We ran HSE06 + SOC on the Zn<sub>0.1875</sub>Cd<sub>0.8125</sub>Se/Cd<sub>0.1875</sub>Mg<sub>0.8125</sub>S<sub>0.25</sub>Se<sub>0.75</sub> heterojunction, (001) orientation, at the in-plane lattice constant of Zn<sub>0.375</sub>Cd<sub>0.625</sub>Se and found that its E<sub>c</sub>(Cd<sub>0.1875</sub>Mg<sub>0.8125</sub>S<sub>0.25</sub>Se<sub>0.75</sub>) - E<sub>c</sub>(Zn<sub>0.1875</sub>Cd<sub>0.8125</sub>Se) is 0.901 eV, its E<sub>v</sub>(Zn<sub>0.1875</sub>Cd<sub>0.8125</sub>Se) - E<sub>v</sub>(Cd<sub>0.1875</sub>Mg<sub>0.8125</sub>S<sub>0.25</sub>Se<sub>0.75</sub>) is 0.732 eV, its computed band gap E<sub>g</sub> of Zn<sub>0.1875</sub>Cd<sub>0.8125</sub>Se is 1.47 eV and its computed band gap E<sub>g</sub> of Cd<sub>0.1875</sub>Mg<sub>0.8125</sub>S<sub>0.25</sub>Se<sub>0.75</sub> is 3.11 eV.
When In0.1875Ga0.8125As0.25Sb0.75/Al0.875Ga0.125As0.0625Sb0.9375 on GaSb(001) is calculated with HSE06 + SOC, the E<sub>c</sub>(Al<sub>0.875</sub>Ga<sub>0.125</sub>As<sub>0.0625</sub>Sb<sub>0.9375</sub>) - E<sub>c</sub>(In<sub>0.1875</sub>Ga<sub>0.8125</sub>As<sub>0.25</sub>Sb<sub>0.75</sub>) is 0.786 eV, the E<sub>v</sub>(In<sub>0.1875</sub>Ga<sub>0.8125</sub>As<sub>0.25</sub>Sb<sub>0.75</sub>) - E<sub>v</sub>(Al<sub>0.875</sub>Ga<sub>0.125</sub>As<sub>0.0625</sub>Sb<sub>0.9375</sub>) is 0.344 eV, the computed band gap E<sub>g</sub> of In<sub>0.1875</sub>Ga<sub>0.8125</sub>As<sub>0.25</sub>Sb<sub>0.75</sub> is 0.313 eV and the computed band gap E<sub>g</sub> of Al<sub>0.875</sub>Ga<sub>0.125</sub>As<sub>0.0625</sub>Sb<sub>0.9375</sub> is 1.44 eV.
We ran HSE06 + SOC on the In<sub>0.375</sub>Ga<sub>0.625</sub>As/In<sub>0.5625</sub>Al<sub>0.4375</sub>P heterojunction, (001) orientation, at the in-plane lattice constant of In<sub>0.125</sub>Ga<sub>0.875</sub>As and found that its E<sub>c</sub>(In<sub>0.5625</sub>Al<sub>0.4375</sub>P) - E<sub>c</sub>(In<sub>0.375</sub>Ga<sub>0.625</sub>As) is 0.576 eV, its E<sub>v</sub>(In<sub>0.375</sub>Ga<sub>0.625</sub>As) - E<sub>v</sub>(In<sub>0.5625</sub>Al<sub>0.4375</sub>P) is 0.811 eV, its computed band gap E<sub>g</sub> of In<sub>0.375</sub>Ga<sub>0.625</sub>As is 0.792 eV and its computed band gap E<sub>g</sub> of In<sub>0.5625</sub>Al<sub>0.4375</sub>P is 2.18 eV.
We ran HSE06 + SOC on In0.5Ga0.5As/In0.3125Al0.6875As on In0.375Ga0.625As(001) and found that its E<sub>c</sub>(In<sub>0.3125</sub>Al<sub>0.6875</sub>As) - E<sub>c</sub>(In<sub>0.5</sub>Ga<sub>0.5</sub>As) is 0.761 eV, its E<sub>v</sub>(In<sub>0.5</sub>Ga<sub>0.5</sub>As) - E<sub>v</sub>(In<sub>0.3125</sub>Al<sub>0.6875</sub>As) is 0.382 eV, its computed band gap E<sub>g</sub> of In<sub>0.5</sub>Ga<sub>0.5</sub>As is 0.708 eV and its computed band gap E<sub>g</sub> of In<sub>0.3125</sub>Al<sub>0.6875</sub>As is 1.85 eV.
When the In<sub>0.125</sub>Ga<sub>0.875</sub>As<sub>0.125</sub>Sb<sub>0.875</sub>/In<sub>0.125</sub>Al<sub>0.4375</sub>Ga<sub>0.4375</sub>Sb heterojunction, (001) orientation, at the in-plane lattice constant of GaSb is calculated with HSE06 + SOC, the E<sub>c</sub>(In<sub>0.125</sub>Al<sub>0.4375</sub>Ga<sub>0.4375</sub>Sb) - E<sub>c</sub>(In<sub>0.125</sub>Ga<sub>0.875</sub>As<sub>0.125</sub>Sb<sub>0.875</sub>) is 0.564 eV, the E<sub>v</sub>(In<sub>0.125</sub>Ga<sub>0.875</sub>As<sub>0.125</sub>Sb<sub>0.875</sub>) - E<sub>v</sub>(In<sub>0.125</sub>Al<sub>0.4375</sub>Ga<sub>0.4375</sub>Sb) is 0.112 eV, the computed band gap E<sub>g</sub> of In<sub>0.125</sub>Ga<sub>0.875</sub>As<sub>0.125</sub>Sb<sub>0.875</sub> is 0.404 eV and the computed band gap E<sub>g</sub> of In<sub>0.125</sub>Al<sub>0.4375</sub>Ga<sub>0.4375</sub>Sb is 1.08 eV.
We ran a dielectric-dependent hybrid + SOC on the β-In<sub>0.25</sub>Ga<sub>1.75</sub>O<sub>3</sub>/β-Al<sub>0.25</sub>In<sub>0.25</sub>Ga<sub>1.5</sub>O<sub>3</sub> heterojunction, (010) orientation, at the in-plane lattice constant of β-In<sub>0.25</sub>Ga<sub>1.75</sub>O<sub>3</sub> and found that its E<sub>c</sub>(β-Al<sub>0.25</sub>In<sub>0.25</sub>Ga<sub>1.5</sub>O<sub>3</sub>) - E<sub>c</sub>(β-In<sub>0.25</sub>Ga<sub>1.75</sub>O<sub>3</sub>) is 0.198 eV, its computed band gap E<sub>g</sub> of β-In<sub>0.25</sub>Ga<sub>1.75</sub>O<sub>3</sub> is 4.75 eV and its computed band gap E<sub>g</sub> of β-Al<sub>0.25</sub>In<sub>0.25</sub>Ga<sub>1.5</sub>O<sub>3</sub> is 4.90 eV.
When the calcium stannate/lead titanate heterojunction, (001) orientation, at the in-plane lattice constant of SrTiO<sub>3</sub> is calculated with a dielectric-dependent hybrid + SOC (remark: this method failed a lab check: barrier for electrons), the E<sub>c</sub>(PbTiO<sub>3</sub>) - E<sub>c</sub>(CaSnO<sub>3</sub>) is -0.916 eV.
When In0.25Ga0.75As0.25Sb0.75/In0.5625Al0.4375As on InP(001) is calculated with HSE06 + SOC, the E<sub>c</sub>(In<sub>0.5625</sub>Al<sub>0.4375</sub>As) - E<sub>c</sub>(In<sub>0.25</sub>Ga<sub>0.75</sub>As<sub>0.25</sub>Sb<sub>0.75</sub>) is -0.0709 eV, the E<sub>v</sub>(In<sub>0.25</sub>Ga<sub>0.75</sub>As<sub>0.25</sub>Sb<sub>0.75</sub>) - E<sub>v</sub>(In<sub>0.5625</sub>Al<sub>0.4375</sub>As) is 0.961 eV, the computed band gap E<sub>g</sub> of In<sub>0.25</sub>Ga<sub>0.75</sub>As<sub>0.25</sub>Sb<sub>0.75</sub> is 0.403 eV and the computed band gap E<sub>g</sub> of In<sub>0.5625</sub>Al<sub>0.4375</sub>As is 1.29 eV.
We ran HSE06 + SOC on the GaAs<sub>0.875</sub>Sb<sub>0.125</sub>/In<sub>0.5</sub>Al<sub>0.25</sub>Ga<sub>0.25</sub>P heterojunction, (001) orientation, at the in-plane lattice constant of GaAs and found that its E<sub>c</sub>(In<sub>0.5</sub>Al<sub>0.25</sub>Ga<sub>0.25</sub>P) - E<sub>c</sub>(GaAs<sub>0.875</sub>Sb<sub>0.125</sub>) is 0.336 eV, its E<sub>v</sub>(GaAs<sub>0.875</sub>Sb<sub>0.125</sub>) - E<sub>v</sub>(In<sub>0.5</sub>Al<sub>0.25</sub>Ga<sub>0.25</sub>P) is 0.809 eV, its computed band gap E<sub>g</sub> of GaAs<sub>0.875</sub>Sb<sub>0.125</sub> is 1.06 eV and its computed band gap E<sub>g</sub> of In<sub>0.5</sub>Al<sub>0.25</sub>Ga<sub>0.25</sub>P is 2.20 eV.
We ran HSE06 + SOC on the In<sub>0.3125</sub>Ga<sub>0.6875</sub>As<sub>0.4375</sub>P<sub>0.5625</sub>/AlAs<sub>0.875</sub>P<sub>0.125</sub> heterojunction, (001) orientation, at the in-plane lattice constant of GaAs and found that its E<sub>c</sub>(AlAs<sub>0.875</sub>P<sub>0.125</sub>) - E<sub>c</sub>(In<sub>0.3125</sub>Ga<sub>0.6875</sub>As<sub>0.4375</sub>P<sub>0.5625</sub>) is 0.0384 eV, its E<sub>v</sub>(In<sub>0.3125</sub>Ga<sub>0.6875</sub>As<sub>0.4375</sub>P<sub>0.5625</sub>) - E<sub>v</sub>(AlAs<sub>0.875</sub>P<sub>0.125</sub>) is 0.394 eV, its computed band gap E<sub>g</sub> of In<sub>0.3125</sub>Ga<sub>0.6875</sub>As<sub>0.4375</sub>P<sub>0.5625</sub> is 1.54 eV and its computed band gap E<sub>g</sub> of AlAs<sub>0.875</sub>P<sub>0.125</sub> is 1.97 eV.
When the silicon/germanium heterojunction, (001) orientation, at the in-plane lattice constant of Si<sub>0.75</sub>Ge<sub>0.25</sub> is calculated with HSE06 + SOC, the E<sub>c</sub>(Ge) - E<sub>c</sub>(Si) is 0.548 eV, the E<sub>v</sub>(Si) - E<sub>v</sub>(Ge) is -0.926 eV, the computed band gap E<sub>g</sub> of Si is 0.961 eV and the computed band gap E<sub>g</sub> of Ge is 0.583 eV. Experiment gives the interface of Si with Ge a conduction band offset of 0.05 eV (in size, (001) face, Ge deposited by CVD on (001) Si, probably not pseudomorphic, reverse-bias capacitance) and a valence band offset of 0.81 eV (Ge's edge is the higher, (001) face, pseudomorphic, Ge strained to cubic Si, in situ XPS).
When the In<sub>0.75</sub>Ga<sub>0.25</sub>As<sub>0.6875</sub>P<sub>0.3125</sub>/In<sub>0.3125</sub>Al<sub>0.6875</sub>As heterojunction, (001) orientation, at the in-plane lattice constant of InP is calculated with HSE06 + SOC, the E<sub>c</sub>(In<sub>0.3125</sub>Al<sub>0.6875</sub>As) - E<sub>c</sub>(In<sub>0.75</sub>Ga<sub>0.25</sub>As<sub>0.6875</sub>P<sub>0.3125</sub>) is 0.763 eV, the E<sub>v</sub>(In<sub>0.75</sub>Ga<sub>0.25</sub>As<sub>0.6875</sub>P<sub>0.3125</sub>) - E<sub>v</sub>(In<sub>0.3125</sub>Al<sub>0.6875</sub>As) is 0.189 eV, the computed band gap E<sub>g</sub> of In<sub>0.75</sub>Ga<sub>0.25</sub>As<sub>0.6875</sub>P<sub>0.3125</sub> is 0.756 eV and the computed band gap E<sub>g</sub> of In<sub>0.3125</sub>Al<sub>0.6875</sub>As is 1.71 eV.
We ran HSE06 + SOC on the gallium antimonide/In<sub>0.0625</sub>Al<sub>0.9375</sub>As heterojunction, (110) orientation, at the in-plane lattice constant of In<sub>0.55</sub>Ga<sub>0.45</sub>As and found that its E<sub>c</sub>(In<sub>0.0625</sub>Al<sub>0.9375</sub>As) - E<sub>c</sub>(GaSb) is 0.0808 eV, its E<sub>v</sub>(GaSb) - E<sub>v</sub>(In<sub>0.0625</sub>Al<sub>0.9375</sub>As) is 1.31 eV, its computed band gap E<sub>g</sub> of GaSb is 0.397 eV and its computed band gap E<sub>g</sub> of In<sub>0.0625</sub>Al<sub>0.9375</sub>As is 1.79 eV.
When the In<sub>0.1875</sub>Ga<sub>0.8125</sub>As<sub>0.25</sub>Sb<sub>0.75</sub>/AlAs<sub>0.1875</sub>Sb<sub>0.8125</sub> heterojunction, (001) orientation, at the in-plane lattice constant of GaSb is calculated with HSE06 + SOC, the E<sub>c</sub>(AlAs<sub>0.1875</sub>Sb<sub>0.8125</sub>) - E<sub>c</sub>(In<sub>0.1875</sub>Ga<sub>0.8125</sub>As<sub>0.25</sub>Sb<sub>0.75</sub>) is 0.677 eV, the E<sub>v</sub>(In<sub>0.1875</sub>Ga<sub>0.8125</sub>As<sub>0.25</sub>Sb<sub>0.75</sub>) - E<sub>v</sub>(AlAs<sub>0.1875</sub>Sb<sub>0.8125</sub>) is 0.450 eV, the computed band gap E<sub>g</sub> of In<sub>0.1875</sub>Ga<sub>0.8125</sub>As<sub>0.25</sub>Sb<sub>0.75</sub> is 0.313 eV and the computed band gap E<sub>g</sub> of AlAs<sub>0.1875</sub>Sb<sub>0.8125</sub> is 1.44 eV.
When β-Al0.5In0.25Ga1.25O3/β-Al1.5Ga0.5O3 on β-Al0.25Ga1.75O3(010) is calculated with a dielectric-dependent hybrid + SOC, the E<sub>c</sub>(β-Al<sub>1.5</sub>Ga<sub>0.5</sub>O<sub>3</sub>) - E<sub>c</sub>(β-Al<sub>0.5</sub>In<sub>0.25</sub>Ga<sub>1.25</sub>O<sub>3</sub>) is 1.27 eV, the computed band gap E<sub>g</sub> of β-Al<sub>0.5</sub>In<sub>0.25</sub>Ga<sub>1.25</sub>O<sub>3</sub> is 5.19 eV and the computed band gap E<sub>g</sub> of β-Al<sub>1.5</sub>Ga<sub>0.5</sub>O<sub>3</sub> is 6.71 eV.
We ran HSE06 + SOC on the In<sub>0.4375</sub>Ga<sub>0.5625</sub>As/In<sub>0.125</sub>Al<sub>0.1875</sub>Ga<sub>0.6875</sub>As<sub>0.4375</sub>P<sub>0.5625</sub> heterojunction, (001) orientation, at the in-plane lattice constant of GaAs and found that its E<sub>c</sub>(In<sub>0.125</sub>Al<sub>0.1875</sub>Ga<sub>0.6875</sub>As<sub>0.4375</sub>P<sub>0.5625</sub>) - E<sub>c</sub>(In<sub>0.4375</sub>Ga<sub>0.5625</sub>As) is 0.657 eV, its E<sub>v</sub>(In<sub>0.4375</sub>Ga<sub>0.5625</sub>As) - E<sub>v</sub>(In<sub>0.125</sub>Al<sub>0.1875</sub>Ga<sub>0.6875</sub>As<sub>0.4375</sub>P<sub>0.5625</sub>) is 0.465 eV, its computed band gap E<sub>g</sub> of In<sub>0.4375</sub>Ga<sub>0.5625</sub>As is 0.784 eV and its computed band gap E<sub>g</sub> of In<sub>0.125</sub>Al<sub>0.1875</sub>Ga<sub>0.6875</sub>As<sub>0.4375</sub>P<sub>0.5625</sub> is 1.91 eV.